Simulation summary

| Crystal | Space group | Functional | Remark | Onset of direct absorption at 1 per μm [eV] | Calculated onset above band gap [eV] | Onset of direct absorption at 10 per μm [eV] | Direct absorption at 589 nm [per μm] | Efficiency of an ideal solar cell 0.5 μm thick by direct absorption [%] |
|---|---|---|---|---|---|---|---|---|
| Rb2NaNbSe4 | Fddd | r2SCAN+rVV10 shifted to the HSE06 gap | - | 2.95 | 0.19 | 3.12 | 0.00 | 5.6 |
| KNaNpO3 | P21/m | r2SCAN shifted to the HSE06 gap | - | 3.04 | 0.10 | 3.13 | 0.00 | 4.1 |
| SrB2S4 | Cccm | r2SCAN shifted to the HSE06 gap | - | 4.62 | 1.16 | 4.92 | 0.00 | 0.0 |
| RbLiRe2O8 | C2/m | r2SCAN shifted to the HSE06 gap | - | 5.75 | 0.01 | 5.81 | 0.00 | 0.0 |
| LiTlFe2Br8 | C2/m | r2SCAN+U+rVV10 shifted to the HSE06 gap | - | 2.82 | 0.10 | 2.93 | 0.00 | 6.7 |
| (NH4)2CdNi(SCN)6 | P21/c | r2SCAN+rVV10 shifted to the HSE06 gap | - | 4.89 | 0.55 | 5.27 | 0.00 | 0.0 |
| Cs2CeTe3O12 | R-3m | r2SCAN shifted to the HSE06 gap | - | 3.69 | 0.32 | 4.29 | 0.00 | 0.8 |
| Na3La2YSe6 | C2/m | r2SCAN+rVV10 shifted to the HSE06 gap | - | 3.36 | 0.60 | 3.45 | 0.00 | 1.8 |
| YAgO3 | Pbcm | r2SCAN shifted to the HSE06 gap | - | 3.05 | 0.05 | 3.27 | 0.00 | 4.1 |
| Li5H4F | R-3m | r2SCAN shifted to the HSE06 gap | - | 4.71 | 0.00 | 4.76 | 0.00 | 0.0 |
| Ag2CdCl4 | I-42m | r2SCAN+rVV10 shifted to the HSE06 gap | - | 3.27 | 0.03 | 5.25 | 0.00 | 2.3 |
| Na4P2Se6 | C2/m | r2SCAN+rVV10 shifted to the HSE06 gap | - | 3.28 | 0.53 | 3.82 | 0.00 | 2.0 |
| NiPtF6 | R-3 | r2SCAN+U shifted to the HSE06 gap | - | 4.58 | 0.20 | 4.81 | 0.00 | 0.0 |
| C3H5ClCu2N4S | C2/c | r2SCAN+rVV10 shifted to the HSE06 gap | - | 3.76 | 0.02 | 3.85 | 0.00 | 0.4 |
| K2PbF4 | Pbam | r2SCAN shifted to the HSE06 gap + spin-orbit coupling | - | 5.46 | 0.68 | 5.49 | 0.00 | 0.0 |
| KNd(SO4)2 | P-1 | r2SCAN shifted to the HSE06 gap | 4f levels left out | 7.60 | 0.08 | 7.82 | 0.00 | 0.0 |